Simulation summary

formula & space group & system & theory & remark & electron effective mass [m₀] & observed \\
\hline
antifluorite K$_2$Te & - & +6.75% [001]/[110] shear strain & AM05 & - & 0.31 & - \\
Ba2TiSi2O8 & P4bm & - & PBE & doubtful & 3.29 & - \\
tausonite (O$_3$SrTi) & - & uniaxial ε_[110] = +2%, ε$_⊥$ = 0 & PW91 & - & 0.58 & O3SrTi (Pm-3m): electron mass 1.3 m_e (density-of-states, degenerate n-type, Schottky barrier tunnelling) \\
GaInS$_3$ & C2/m & biaxial ε$_∥$ = -2%, (100) plane & PBE & - & 0.14 & - \\
InRbS$_2$ & I$\bar{4}$2d & at a pressure of 4.5 GPa & PBE & - & 0.31 & - \\
Sc2GaAlO6 & P-6m2 & - & PBEsol & - & 0.54 & - \\
K$_2$NbO$_6$Ta & P4mm & biaxial ε$_∥$ = +2%, (001) plane & revPBE & doubtful & 0.43 & - \\
GeN$_2$OSi & Cc & biaxial ε$_∥$ = -1.5%, (001) plane & LDA & - & 0.48 & - \\
BaHf$_2$O$_6$Pb & P4/mmm & at a pressure of 5 GPa & PBEsol & doubtful & 0.82 & - \\
Cs2S & P42/mnm & - & PBEsol+D3(BJ) & - & 0.39 & - \\
Ge$_2$N$_8$Si$_3$Sn & C2 & ε$_{biax}$ = +2% in the (001) plane, all other strains zero & WC & - & 0.28 & - \\
NbO$_5$Ta & Pmn2$_1$ & biaxial ε$_∥$ = +1.5%, (001) plane & PBEsol & - & 0.59 & - \\
CsGeI$_3$ & R3m & biaxial ε$_∥$ = -1%, (11$\bar{2}$0) plane & optB86b-vdW & - & 0.20 & - \\
GaO$_4$TlZn & R3m & [11$\bar{2}$0] axis strained uniaxially by +1% & vdW-DF-cx & - & 0.11 & - \\
CdMg$_2$S$_3$SeZn & Cm & biaxial ε$_∥$ = +2.4%, (001) plane & PBEsol & - & 0.18 & - \\
CaCuF4 & I4/mcm & - & PBEsol & - & 2.60 & - \\